Calculated properties

RPBE//rev-vdW-DF2 gives CH3C(CH3)O adsorbed on Pt(111) (remark: the same calculation in rev-vdW-DF2 missed its lab check) a binding energy to the surface (negative if bound) of 0.15 eV and a formation energy referenced to gas-phase CH$_{4}$, H$_{2}$O and H$_{2}$ of 3.33 eV. r²SCAN+rVV10 gives the reaction Se-Se + CH3OH → Se-OCH3 + H-Se of one molecule with one Se-Se bond in amorphous GeSe2 (at one 2.36 Å bond picked for a low transition state, with the attacked Se bonded to 1 Ge and 1 Se, and the leaving Se to 1 Se and 1 Ge at an angle of 101° to the bond) (remark: a learned potential made the glass) a zero-point energy correction to the pre-reaction complex energy (relative to the free gas and the empty glass) of 0.04 eV and a ZPE correction to the reaction energy (from the gas-phase molecule and pristine glass) of -0.06 eV. DFT-r2SCAN gives an O atom (bonded to 4 Ga; 2.62 Å from the defect) at an O vacancy holding two H (charge +2; as one H on metal and a hydroxyl; the missing O was bonded to 1 In, 2 Ga and 1 Zn; nearest metals Ga at 1.8 Å, Ga at 2.3 Å, In at 2.4 Å, Zn at 2.8 Å and Ga at 3.4 Å) in amorphous indium gallium zinc oxide with an atomic ratio of In:Ga:Zn = 2:3:1 (remark: such values missed their lab check; a learned potential made the glass; the sign means little, as η is near 1) a C_Q(¹⁷O) of -3.56 MHz and an electric field gradient asymmetry parameter of 0.99. ωB97M-V/C-PCM//B3LYP-D4 predicts that F⁻ attack on a GeH(SiH$_{3}$)$_{2}$-OH cluster representing SiGe with Ge–O bond rupture in aqueous medium (3 further explicit waters, etchant at 1 mol/L, associative path) (remark: this method missed its lab check) has a Gibbs free energy of association of the separated reactants into the reactant complex at 25 °C of 25.5 kJ/mol, a free energy ΔG of the reaction intermediate referenced to infinitely separated reactants (adduct, 25 °C) of 35.0 kJ/mol and a free energy of the product complex with respect to the isolated reactants at 25 °C of 84.3 kJ/mol. DFT-r2SCAN predicts that Cl at the Σ3 (112)[1-10] symmetric tilt grain boundary (coherent twin) in bcc W (1.36 solute atoms per nm²) (remark: this method missed its lab check) has a segregation energy at the most stable site, relative to the most stable site in bulk W (negative = bound) of -0.87 eV. a mean-field microkinetic model on RPBE//rev-vdW-DF2 (worse than guessing on published processes) gives thermal ALD of CuAl2 on Al/Cu-terminated θ-CuAl2(101) from [Cu(iPr-amd)]2, then Al(N(CH3)2)3, then H2 (doses: 10 Pa for 2 s then 100 Pa for 10 s then 100 Pa for 10 s, with 5 s purges, iPr-amd: N,N'-diisopropylacetamidinate) (remark: this model missed its lab check; growth from the precursor alone may be false; the precursor already loosens a ligand as it lands; the model has no sink for the precursor's carbon, so any that stays limits growth; saturation is unsure, as dense layers rebuild the surface; self-limited growth, off the film's composition, with solid AlN favoured; growth that counts as self-limited may still rise with the dose) a net Al gain per ALD cycle at a substrate temperature of 300 °C of 0.00 atoms/nm² and a net Cu gain per ALD cycle at a substrate temperature of 300 °C of 0.18 atoms/nm². RPBE//rev-vdW-DF2 predicts that the reaction Ti(N(CH3)2)3(Cp)* → Ti(N(CH3)2)2(Cp)* + N(CH3)2* on Si-terminated C54-TiSi2(111) precovered with 2.8 (Cp) per nm² (1.82 nm² cell) has an E$_{TS}$ relative to the gas-phase reactant of 2.67 eV. RPBE on r²SCAN geometries gives a Pt dopant on a P site in hexagonal MoP (P$\bar{6}$m2, hexagonal) (remark: not checked against measurements) a Pt impurity formation energy, referenced to bulk Pt and bulk P of 2.83 eV.